compound & case & method & remark & result \\
\hline
bare Mo(110) versus amorphous SiO2 with 4.1 OH per nm² & initial uptake of HfCl4 after the inhibitor 3-hexyne (100 Pa; a layer with a one-molecule gap in each cell wherever it stays), precursor at 10 Pa & transition-state theory on rev-vdW-DF2//r2SCAN+rVV10 (no better than guessing on published processes) & this method missed its lab check on sticking probabilities; first steps on ideal surfaces, not a film's selectivity; one patch of a glass that a learned potential made; the slab has a lower form; this approach missed its lab check on selectivity; uptake on Mo(110) is rough & log10[uptake rate on Mo(110) / uptake rate on SiO2] at 150 °C -3.9; log10[uptake rate on Mo(110) / uptake rate on SiO2] at 250 °C -3.5; log10[uptake rate on Mo(110) / uptake rate on SiO2] at 350 °C -3.1 \\
gaseous GeH2(GeH3)⁺ & singlet, cation of: (germyl)dihydridogermanium & ωB97X-D3(BJ) & - & ZPE correction 1.042 eV; minimum harmonic frequency ω_min 31 cm-1; highest harmonic frequency 2270 cm-1 \\